First-principles data

HSE06 predicts that ZnTiN$_{2}$ (space group No. 122) (+4.5% biaxial strain parallel to (001), zero out-of-plane strain) has a calculated E$_{g}$^dir of 3.627 eV. PBEsol gives CaO$_{2}$ (space group No. 71) a calculated E$_{g}$^dir of 2.374 eV. HSE06 predicts that Ba2HFI2 (space group P-4m2) (on the lattice of Ba2HFBr2) has a calculated E$_{g}$^dir of 4.348 eV. r2SCAN+D3(BJ)-ATM+SOC gives LaLu$_{3}$N$_{2}$Se$_{2}$F$_{2}$ (space group No. 8) (under biaxial strain of -0.5% in the (010) plane) a calculated E$_{g}$^dir of 2.257 eV.